Calculated properties

At the r2SCAN+SOC level, Ta₃Nb₂Au [P4/mmm, #123] shows a D(E) averaged from about 0.2 eV below to about 0.2 eV above EF of 0.908 states/eV per atom.
According to GGA-PBEsol, Ba₃NF₃ [P2₁/m, #11] has a hole effective mass (harmonic mean over directions) of 2.725 m0, a Hill shear modulus of 20.73 GPa, a Hill Young's modulus EH of 54.18 GPa, a Voigt-Reuss-Hill Poisson ratio ν_VRH of 0.306 and a vL (polycrystal) of 3.792 km/s.
At the OFR2 level, Y4InSnC2 [P-6m2] shows a D(E) averaged from about 0.4 eV below to about 0.4 eV above EF of 0.510 states/eV per atom.
According to DFT-LDA, RhCu₈ (1 1 0) [I4/mmm, #139] (film 10.7 angstroms in thickness) (remark: doubtful: it includes the strain energy of another functional's geometry) has a surface energy per unit area of 2.17 J m⁻².
According to HSE06 hybrid DFT, Hf6NO [P-31c] has a D(E) averaged from about 0.4 eV below to about 0.4 eV above EF of 0.364 states/eV per atom.
At the MEAM (force field) level, CoPd₃ (1 0 0) [I4/mmm, #139] (film 7.6 angstroms in thickness) shows a surface energy per unit area of 1.90 J m⁻².
At the HSE03 level, Zr₃ZnO (1 1 0) [Cmcm, #63] (film 6.5 angstroms in thickness) shows a calculated band gap of 0.00 eV.
At the PET-OMat-S (machine-learned potential) level, SrFeB (1 0 0) [P4/nmm, #129] (film 5.5 angstroms in thickness) shows a surface energy per unit area of 1.15 J m⁻².